{"compound": "Ga4N3As", "space_group": "P3m1", "system": "+3% uniaxial strain along [1-100], other dimensions held", "method": "r²SCAN", "DOS within ~0.2 eV of E_F [states/eV per atom]": 0.074, "E(ε) − E(0) [meV/atom]": 8.427, "uniaxial tensile stress (negative in compression) [GPa]": 6.562}
{"compound": "Li2IrGa", "space_group": "F-43m", "method": "AM05", "DOS within ~0.2 eV of E_F [states/eV per atom]": 0.287, "Fermi velocity averaged over the Fermi surface [10⁵ m/s]": 8.361, "direction-averaged Drude plasma frequency [eV]": 6.574, "orientationally averaged ρλ figure of merit [10⁻¹⁶ Ω m²]": 10.10}
{"compound": "Nb5Pt3", "space_group": "Cmmm", "method": "BEEF-vdW", "DOS within ~0.2 eV of E_F [states/eV per atom]": 0.796}
{"compound": "V6GeAs", "space_group": "Pm-3", "method": "rVV10", "DOS within ~0.2 eV of E_F [states/eV per atom]": 1.151}
{"compound": "SrMgAg", "space_group": "I4/mmm", "method": "GGA-PBEsol", "DOS within ~0.2 eV of E_F [states/eV per atom]": 0.720, "direction-averaged Drude plasma frequency [eV]": 4.750, "bare in-plane plasma frequency ω_p,ab [eV]": 5.274, "intraband plasma energy for polarisation parallel to the c axis [eV]": 3.472, "orientationally averaged ρλ figure of merit [10⁻¹⁶ Ω m²]": 14.49, "(ρλ)_ab [10⁻¹⁶ Ω m²]": 12.12}
{"compound": "Sn2GeSi", "space_group": "Pmm2", "method": "r²SCAN", "DOS within ~0.2 eV of E_F [states/eV per atom]": 0.035}
{"compound": "Sr2Ir", "space_group": "Fm-3m", "method": "rev-vdW-DF2", "remark": "doubtful: the average over energy may be far from the value at the Fermi level itself, and can even change the other way", "DOS within ~0.2 eV of E_F [states/eV per atom]": 0.889}
{"compound": "LaCuGa2Al", "space_group": "Imm2", "method": "HISS+SOC", "DOS within ~0.2 eV of E_F [states/eV per atom]": 0.216}
{"compound": "LaY2HfO", "space_group": "P4/mmm", "method": "SCAN", "DOS within ~0.2 eV of E_F [states/eV per atom]": 0.996}
{"compound": "Mo2WB2", "space_group": "P4/mbm", "method": "r²SCAN", "DOS within ~0.2 eV of E_F [states/eV per atom]": 0.452}
{"compound": "3R-tantalum(IV) selenide", "system": "at 4 GPa", "method": "r2SCAN+D3(BJ)", "DOS within ~0.2 eV of E_F [states/eV per atom]": 0.740, "Fermi velocity averaged over the Fermi surface [10⁵ m/s]": 2.945}
{"compound": "LaRu2Al2", "space_group": "I4/mmm", "method": "GGA-PBEsol", "DOS within ~0.2 eV of E_F [states/eV per atom]": 0.549, "direction-averaged Drude plasma frequency [eV]": 3.785, "bare in-plane plasma frequency ω_p,ab [eV]": 3.161, "intraband plasma energy for polarisation parallel to the c axis [eV]": 4.796, "orientationally averaged ρλ figure of merit [10⁻¹⁶ Ω m²]": 15.39, "(ρλ)_ab [10⁻¹⁶ Ω m²]": 22.35}
{"compound": "HfNi5Al4", "space_group": "P4/mmm", "method": "HSE", "DOS within ~0.2 eV of E_F [states/eV per atom]": 0.413}
{"compound": "InSnBi", "space_group": "F-43m", "system": "on the lattice of AgSnBi", "method": "DFT-LDA", "DOS within ~0.2 eV of E_F [states/eV per atom]": 0.563, "Fermi velocity averaged over the Fermi surface [10⁵ m/s]": 11.24}
{"compound": "Ir2PdZn4", "space_group": "I4/mmm", "method": "DFT-LDA", "DOS within ~0.2 eV of E_F [states/eV per atom]": 0.197}
{"compound": "PdSb2", "space_group": "Pnnm", "method": "SCAN", "DOS within ~0.2 eV of E_F [states/eV per atom]": 0.354}
{"compound": "WCu6Sn", "space_group": "P4/mmm", "method": "HSE", "DOS within ~0.2 eV of E_F [states/eV per atom]": 0.251}
{"compound": "IrAl5", "space_group": "Pmmm", "system": "+0.8% biaxial strain in the (010) plane", "method": "optB88-vdW", "DOS within ~0.2 eV of E_F [states/eV per atom]": 0.358}
{"compound": "Sc2TiB6", "space_group": "P6/mmm", "method": "GGA-PBEsol", "DOS within ~0.2 eV of E_F [states/eV per atom]": 0.269, "G_VRH [GPa]": 226.4, "aggregate Young's modulus Y (VRH) [GPa]": 505.5, "C11 [GPa]": 568.0, "C12 [GPa]": 51.00, "C13 [GPa]": 86.31}
{"compound": "Ta4Rh", "space_group": "I4/m", "method": "rev-vdW-DF2", "DOS within ~0.2 eV of E_F [states/eV per atom]": 0.674}
{"compound": "MAX-phase Mo2GaC", "method": "MS1", "DOS within ~0.2 eV of E_F [states/eV per atom]": 0.534}
{"compound": "fluorite-type iron disilicide", "method": "DFT-LDA", "DOS within ~0.2 eV of E_F [states/eV per atom]": 0.862, "Fermi velocity averaged over the Fermi surface [10⁵ m/s]": 4.125}
{"compound": "Hf2TaAl", "space_group": "P4/mmm", "method": "GGA-PBEsol", "DOS within ~0.2 eV of E_F [states/eV per atom]": 1.113, "Fermi velocity averaged over the Fermi surface [10⁵ m/s]": 2.816, "G_VRH [GPa]": 55.41, "aggregate Young's modulus Y (VRH) [GPa]": 146.2, "C11 [GPa]": 176.2, "C12 [GPa]": 109.4}
{"compound": "LaScNi2Sn2", "space_group": "P-3m1", "method": "OFR2", "DOS within ~0.2 eV of E_F [states/eV per atom]": 0.455}